Calculations on monoclinic Mo2Au2CoTe5 (P2_1/m) with r²SCAN+rVV10 yield a formation energy per atom of -0.14 eV per atom.
Calculations on monoclinic ScPtTmO5 (C2/c) with r2SCAN yield a formation energy per atom of -2.69 eV per atom.